Simulation summary

Formula & System & Functional & Remark & ΔΦ$_B$,n (> 0 when the effective work function increases) [eV] \\
\hline
Si replacing Hf in the TiN(001)/m-HfO$_2$(010)/TiN(001) stack with 3.7 additional O per square nanometre & 3.6 Å from the electrode's outer plane at interface 1, in the monoclinic HfO2, at a site bonded to 6 O, 9.4×10¹³ per cm² & LAK & one site in one model; includes a wider rearrangement of the stack; only its sign was checked against measurements & -0.10 \\